MnFe7 (Fm-3m) was studied in r²SCAN (remark: doubtful: two programs disagree under PBEsol), where its cell parameter a equals 7.361 Å and its ⟨dNN⟩ equals 2.603 Å.
Within r²SCAN+rVV10, LiLuPdSn (F-43m) is found to have a formation energy of -0.8 eV per atom.
Au₂ZnSiSe₂Te₂ (No. 5) was studied in B3LYP, where its calculated lowest direct band-gap energy E_dir equals 2.465 eV.
Within MEAM (force field), L12 TiCo₃ (No. 221) ((110) plane strained biaxially by +2.4%, remaining dimensions unchanged) (remark: without LO-TO splitting) is found to have an ω_max(Γ) of 269 cm^-1.
Within HSE06, CsSnCl₃ (No. 140) is found to have a formation energy of -1.5 eV per atom.
Within HSE06, CsRbLi4Sb2 (Pmm2) is found to have a formation energy of -0.7 eV per atom.
Cd₃Zn₄Se₇ (No. 160) ((0001) plane strained biaxially by -1%) was studied in MACE-MPA-0+D3(BJ) (machine-learned potential), where its lowest ω_opt(Γ) (< 0 if imaginary) equals 16.61 cm^-1.
Within PET-OMAD-S (machine-learned potential), Sc₂Te₂S (No. 15) is found to have an average volume per atom of 25 Å^3/atom.
Within MACE-MPA-0 (machine-learned potential), Y₂SnTe₄ (No. 12) is found to have a B0 of 31 GPa.
Cu₅Al (No. 65) was studied in PBEsol, where its average volume per atom equals 12 Å^3/atom.
TiSi₂C₃ (No. 25) was studied in r²SCAN (remark: doubtful), where its directionally averaged hole effective mass (harmonic mean) equals 0.985 mₑ.
C15 NbCo₂ (No. 227) (uniaxial strain ε = +3% along [111]) was studied in HSE12s, where its lowest ω_opt(Γ) (< 0 if imaginary) equals 66.36 cm^-1.
Within LDA, Y₂Se₂Te (No. 71) is found to have a polycrystalline transverse sound velocity of 2.158 km/s and a Debye characteristic temperature from elastic data of 230.7 K.
Sc₆Sn₂N (No. 164) was studied in MACE-MPA-0 (machine-learned potential), where its formation energy equals -0.9 eV per atom.
PbIn₄P₄Se (No. 160) was studied in r²SCAN, where its average volume per atom equals 28 Å^3/atom.
Within revTPSS, Ge4SSeTe2 (R3m) (-0.5% biaxial strain in the (0001) plane) is found to have a calculated electronic band gap of 0.2 eV.
TiZrTaSe₆ (No. 156) was studied in rVV10, where its lowest ω_opt(Γ) (< 0 if imaginary) equals 21.39 cm^-1.
Ti₃Se (No. 63) was studied in r²SCAN, where its average volume per atom equals 16 Å^3/atom.
Within HSE06, ordered Mg₀.₂₅Hg₀.₇₅S (No. 156) (+2.25% shear, axes [1-100] and [0001]) (remark: without LO-TO splitting) is found to have an ω_max(Γ) of 349 cm^-1.
RuAuZn₂ (No. 123) was studied in vdW-DF3-opt1, where its lowest ω_opt(Γ) (< 0 if imaginary) equals 100.2 cm^-1.
Within HISS, SrAg₂Al₃ (No. 191) (remark: without LO-TO splitting) is found to have an ω_max(Γ) of 345 cm^-1.
Within PBEsol, Ca₂AgIn (No. 123) (remark: doubtful) is found to have an average vF of 4.923 10⁵ m/s.
Within r²SCAN, cubic SrF₂ (No. 225) (+1.5% shear, axes [001] and [110]) is found to have a lowest ω_opt(Γ) (< 0 if imaginary) of 220.0 cm^-1, an average lattice thermal conductivity at room temperature of 10.39 W/m·K and an average κL at room temperature (isotopically pure) of 10.41 W/m·K. As measured, unstrained SrF2 (Fm-3m) has a thermal conductivity of 8.5 W/(m K) (single crystal).
Within RPA@r²SCAN, Cr2GaB (P63/mmc) is found to have a formation energy of -0.1 eV per atom.
NbSiAs (No. 129) (lattice parameters set to NbSiSb values) was studied in MS1, where its D(E) averaged from about 0.2 eV below to about 0.2 eV above EF equals 0.248 states/eV per atom.
Within PET-OMat-S (machine-learned potential), MgHgS2 (P-4m2) (remark: without LO-TO splitting) is found to have an ω_max(Γ) of 332 cm^-1.
Within MACE-MPA-0 (machine-learned potential), Li₂CaMg₃Au₆ (No. 65) is found to have a G_VRH of 16.90 GPa, a VRH Young's modulus of 46.03 GPa, a Γ-point frequency of the computational cell's topmost phonon branch of 282.1 cm^-1, a ΔE_mix vs. P4/mmm CaMgAu₂ and P4/mmm LiMgAu₂ of 28.48 meV per atom, a Poisson's ratio (Voigt–Reuss–Hill average) of 0.362 and a speed of sound (longitudinal, polycrystalline) of 2.835 km/s.
Nb2N (R-3m) (at 8 GPa) was studied in r²SCAN, where its average volume per atom equals 13 Å^3/atom.
NbCu3 (I4/mmm) was studied in r²SCAN, where its average volume per atom equals 13 Å^3/atom.
Within PBEsol+D3(BJ), Au₂HgGeS₂Te₂ (No. 5) is found to have a formation energy of -0.1 eV per atom.
Bi₂O₃ (No. 160) was studied in rev-vdW-DF2 (remark: doubtful: two programs disagree under rev-vdW-DF2), where its calculated lowest direct band-gap energy E_dir equals 2.539 eV. In the lab, Bi2O3 (β, tetragonal, P-421c) shows a band gap of 2.58 eV.
Within r²SCAN-L, Ir₂ZnGe (No. 123) is found to have an average volume per atom of 14 Å^3/atom.